Relaxed structures from a DFT study of a free-standing (101) film of 8 cation layers cut from polar orthorhombic (Pca21) HfO2; polar axis c, at +1.5% biaxial strain, bare

They can include metastable forms, forms that only their symmetry keeps from distorting, and reference structures, such as a clean host or a free molecule. Many lattices were held, and may come from another functional. Learned potentials proposed many of the starting structures, and made any amorphous part.

A film (16 Hf and 32 O atoms), relaxed in r2SCAN+rVV10:
48
Lattice="5.0899 0 0 0 7.367 0 0 0 27.4" pbc="T T F"
O 4.752 2.874 6.984
O 2.233 1.987 7.231
O 2.475 5.769 7.178
Hf 1.444 0.138 7.53
Hf 1.107 4.071 7.53
O 0.046 5.9 7.539
Hf 3.769 2.185 8.643
O 0.261 0.917 8.939
O 2.579 3.936 8.95
Hf 3.733 5.662 8.996
O 2.71 0.13 9.075
O 0.041 3.879 9.316
O 4.941 6.32 10.53
O 2.873 2.103 10.636
Hf 1.322 0.32 10.863
Hf 1.559 3.71 10.899
O 2.528 5.588 10.862
O 0.403 2.046 11.382
O 2.631 0.271 12.441
O 0.394 4.45 12.401
Hf 3.957 5.759 12.406
Hf 3.894 1.881 12.685
O 2.822 3.671 12.673
O 0.081 0.034 12.856
O 2.867 5.807 14.143
O 5.067 2.501 14.255
Hf 1.481 3.852 14.306
Hf 1.503 0.005 14.435
O 2.626 1.745 14.534
O 0.386 5.52 14.734
O 0.064 0.431 15.883
O 2.78 3.917 15.852
Hf 3.957 5.532 16.048
Hf 3.98 2.146 16.212
O 2.503 7.027 16.297
O 0.069 3.757 16.627
O 2.491 2 17.721
Hf 1.215 0.016 17.805
O 4.626 6.168 17.909
O 5.009 1.66 18.166
O 2.045 5.287 18.352
Hf 1.084 3.51 18.53
O 2.247 0.112 19.492
Hf 3.521 1.708 19.627
O 4.498 3.924 19.619
Hf 3.633 5.826 19.587
O 2.046 2.919 20.164
O 4.486 0.038 20.416
